Simulation summary

Crystal & Method & Remark & Base-10 logarithm of the forward reaction rate constant in s⁻¹ at 200 °C & Base-10 logarithm of the forward reaction rate constant in s⁻¹ at 300 °C & Base-10 logarithm of the forward reaction rate constant in s⁻¹ at 400 °C & Common logarithm of the rate constant of the back reaction in s⁻¹ per site, at 300 °C and unit coverages \\
\hline
fragmentation of surface-bound SiBrN(CH₃)₂ into surface-bound N(CH₃)₂ and SiBr on the silicon-terminated (10-11) face of MoSi₂ in its hexagonal form & harmonic transition-state theory on optB88-vdW//rev-vdW-DF2 & the same calculation in rev-vdW-DF2 missed its lab check on barriers; the saddle has no imaginary mode on a rigid slab; the surface itself rearranges & 9.6 & 10.2 & 10.7 & 9.3 \\